Computed values

r²SCAN+rVV10 predicts that TeO2(101) (P41212) grown on Ti(10-10) (P63/mmc), which rearranged (remark: an idealized interface; this method failed its lab check) has an inverse interface capacitance with frozen ions of -3.2 m²/F and an added equivalent oxide thickness with frozen ions of -1.1 Å. r²SCAN+rVV10 gives Al2O3(100) (C2/m) grown on Ta(110) (Im-3m) (remark: an idealized interface; this method failed its lab check) an inverse interface capacitance with frozen ions of -1.0 m²/F and an added equivalent oxide thickness with frozen ions of -0.3 Å. r²SCAN+rVV10 predicts that HfO2(100) (Pca21) grown on Ta(100) (Im-3m) (remark: an idealized interface; this method failed its lab check) has an inverse interface capacitance with frozen ions of -1.6 m²/F and an added equivalent oxide thickness with frozen ions of -0.6 Å. r²SCAN+rVV10 gives P41212 SiO2(001) on Fm-3m ZrN(100) (remark: an idealized interface; this method failed its lab check) an inverse interface capacitance with frozen ions of 3.0 m²/F and an added equivalent oxide thickness with frozen ions of 1.0 Å. r²SCAN+rVV10 predicts that P-3m1 La2O3(0001) on Fm-3m Cu(111) (remark: an idealized interface; this method failed its lab check) has an inverse interface capacitance with frozen ions of -0.3 m²/F and an added equivalent oxide thickness with frozen ions of -0.1 Å. r²SCAN+rVV10 predicts that YScO3(001) (Pnma) grown on Ta(110) (Im-3m) (remark: an idealized interface; this method failed its lab check) has an inverse interface capacitance with frozen ions of -1.0 m²/F and an added equivalent oxide thickness with frozen ions of -0.3 Å. r²SCAN+rVV10 gives P4/nmm LaOCl(001) on Pm-3m NiAl(110) (remark: an idealized interface; this method failed its lab check) an inverse interface capacitance with frozen ions of 5.0 m²/F and an added equivalent oxide thickness with frozen ions of 1.7 Å. r²SCAN+rVV10 gives LaScO3(100) (Pnma) grown on SrRuO3(100) (Pnma) (remark: an idealized interface; this method failed its lab check) an inverse interface capacitance with frozen ions of 2.0 m²/F and an added equivalent oxide thickness with frozen ions of 0.7 Å. r²SCAN+rVV10 predicts that Pnma SrHfO3(010) on Fm-3m Ir(100) (remark: an idealized interface; this method failed its lab check) has an inverse interface capacitance with frozen ions of -1.7 m²/F and an added equivalent oxide thickness with frozen ions of -0.6 Å. r²SCAN+rVV10 gives PbZrO3(001) (Pbam) (distorted by relaxation) grown on NiAl(110) (Pm-3m) (remark: an idealized interface; this method failed its lab check) an inverse interface capacitance with frozen ions of -0.7 m²/F and an added equivalent oxide thickness with frozen ions of -0.2 Å. r²SCAN+rVV10 predicts that GeO2(10-10) (P3121) grown on W(110) (Im-3m) (remark: an idealized interface; this method failed its lab check) has an inverse interface capacitance with frozen ions of -2.9 m²/F and an added equivalent oxide thickness with frozen ions of -1.0 Å. r²SCAN+rVV10 predicts that BaTiO3(110) (P4mm) (distorted by relaxation) grown on IrO2(100) (P42/mnm) (remark: an idealized interface; this method failed its lab check) has an inverse interface capacitance with frozen ions of 2.1 m²/F and an added equivalent oxide thickness with frozen ions of 0.7 Å. r²SCAN+rVV10 predicts that YF3(101) (Pnma) grown on NiSi2(111) (Fm-3m) (remark: an idealized interface; this method failed its lab check) has an inverse interface capacitance with frozen ions of 5.3 m²/F and an added equivalent oxide thickness with frozen ions of 1.8 Å. r²SCAN+rVV10 gives CaF2(110) (Fm-3m) grown on Ir(110) (Fm-3m) (remark: an idealized interface; this method failed its lab check) an inverse interface capacitance with frozen ions of 0.5 m²/F and an added equivalent oxide thickness with frozen ions of 0.2 Å. r²SCAN+rVV10 predicts that ScAl3N4(010) (Cm) grown on single-layer MoS2 (remark: an idealized interface; this method failed its lab check) has an inverse interface capacitance with frozen ions of 3.8 m²/F and an added equivalent oxide thickness with frozen ions of 1.3 Å. r²SCAN+rVV10 gives Pnma YScO3(100) on P42/mnm IrO2(100) (remark: an idealized interface; this method failed its lab check) an inverse interface capacitance with frozen ions of 1.2 m²/F and an added equivalent oxide thickness with frozen ions of 0.4 Å. r²SCAN+rVV10 predicts that C2/m Al2O3(100) on Im-3m Fe(100) (remark: an idealized interface; this method failed its lab check) has an inverse interface capacitance with frozen ions of -0.6 m²/F and an added equivalent oxide thickness with frozen ions of -0.2 Å. r²SCAN+rVV10 predicts that Y2SiO5(20-1) (C2/c) grown on Ta(110) (Im-3m) (remark: an idealized interface; this method failed its lab check) has an inverse interface capacitance with frozen ions of -0.8 m²/F and an added equivalent oxide thickness with frozen ions of -0.3 Å. r²SCAN+rVV10 gives Mg(OH)2(0001) (P-3m1) grown on Ru(0001) (P63/mmc) (remark: an idealized interface; this method failed its lab check) an inverse interface capacitance with frozen ions of -0.6 m²/F and an added equivalent oxide thickness with frozen ions of -0.2 Å. r²SCAN+rVV10 predicts that C(100) (Fd-3m) grown on Ir(100) (Fm-3m), which rearranged (remark: an idealized interface; this method failed its lab check) has an inverse interface capacitance with frozen ions of -1.9 m²/F and an added equivalent oxide thickness with frozen ions of -0.6 Å. r²SCAN+rVV10 predicts that Lu2O3(110) (Ia-3) grown on Fe(110) (Im-3m) (remark: an idealized interface; this method failed its lab check) has an inverse interface capacitance with frozen ions of -0.7 m²/F and an added equivalent oxide thickness with frozen ions of -0.3 Å. r²SCAN+rVV10 gives BiOCl(001) (P4/nmm) grown on Ta(110) (Im-3m) (remark: an idealized interface; this method failed its lab check) an inverse interface capacitance with frozen ions of 0.3 m²/F and an added equivalent oxide thickness with frozen ions of 0.1 Å. r²SCAN+rVV10 gives LaOCl(001) (P4/nmm) grown on Cu(100) (Fm-3m) (remark: an idealized interface; this method failed its lab check) an inverse interface capacitance with frozen ions of -0.4 m²/F and an added equivalent oxide thickness with frozen ions of -0.1 Å. r²SCAN+rVV10 gives Fm-3m CaF2(110) on P42/mnm IrO2(100) (remark: an idealized interface; this method failed its lab check) an inverse interface capacitance with frozen ions of 5.7 m²/F and an added equivalent oxide thickness with frozen ions of 2.0 Å. r²SCAN+rVV10 gives ScAlN2(010) (Pmc21) grown on MoO2(001) (P42/mnm) (remark: an idealized interface; this method failed its lab check) an inverse interface capacitance with frozen ions of 0.3 m²/F and an added equivalent oxide thickness with frozen ions of 0.1 Å. r²SCAN+rVV10 gives ZrO2(110) (Fm-3m) (distorted by relaxation) grown on TiC(100) (Fm-3m) (remark: an idealized interface; this method failed its lab check) an inverse interface capacitance with frozen ions of 3.3 m²/F and an added equivalent oxide thickness with frozen ions of 1.1 Å. r²SCAN+rVV10 gives F-43m BN(110) on Pm-3m NiAl(110) (remark: an idealized interface; this method failed its lab check) an inverse interface capacitance with frozen ions of -1.6 m²/F and an added equivalent oxide thickness with frozen ions of -0.5 Å. r²SCAN+rVV10 predicts that HfO2(001) (P42/nmc) (distorted by relaxation) grown on Ti(0001) (P63/mmc) (remark: carriers leaked into the film; an idealized interface; this method failed its lab check) has an inverse interface capacitance with frozen ions of -3.8 m²/F and an added equivalent oxide thickness with frozen ions of -1.3 Å. r²SCAN+rVV10 predicts that P42/nmc ZrO2(001) on I4/mmm WSi2(001) (remark: carriers leaked into the film; an idealized interface; this method failed its lab check) has an inverse interface capacitance with frozen ions of -1.9 m²/F and an added equivalent oxide thickness with frozen ions of -0.7 Å. r²SCAN+rVV10 gives I41/amd TiO2(101) on P42/mnm RuO2(100) (remark: an idealized interface; this method failed its lab check) an inverse interface capacitance with frozen ions of 1.4 m²/F and an added equivalent oxide thickness with frozen ions of 0.5 Å. r²SCAN+rVV10 predicts that LaScO3(111) (Pnma) grown on Mo2N(101) (I41/amd), which rearranged (remark: an idealized interface; this method failed its lab check) has an inverse interface capacitance with frozen ions of -0.3 m²/F and an added equivalent oxide thickness with frozen ions of -0.1 Å. r²SCAN+rVV10 gives C(111) (Fd-3m) grown on W(111) (Im-3m) (remark: an idealized interface; this method failed its lab check) an inverse interface capacitance with frozen ions of -4.9 m²/F and an added equivalent oxide thickness with frozen ions of -1.7 Å.